| compound | space group | functional | mean atomic volume [Å3/atom] |
|---|---|---|---|
| wurtzite GeSi | P63mc, #186 | DFT (PBEsol) | 21 |
| N3NbTaZr | Amm2, #38 | PET-OMat-S (machine-learned potential) | 11 |